Compound; Space group; Case; Theory; Result
ordered Cu2P0.5As0.5; P4mm; -; PBEsol; "crystallographic density Dx 7.589 g/cm3; mean NN distance 2.361 Å; lattice parameter a 3.694 Å; unit-cell edge length c 5.776 Å; ⟨d⟩ from the P site to its 9 NNs 2.495 Å"
KFeBO3; P212121; -; r2SCAN; calculated E_CBM − E_VBM over the mesh k-points only (may exceed the true Eg, taken as 0 if below 0.1 eV) 0.97 eV
W3Mo3B2P2; Amm2; -2% biaxial strain parallel to (001); PBEsol; V/N 12 Å^3/atom
Pb2SnTiO6; P4mm; -; LDA; calculated smallest direct gap 1.922 eV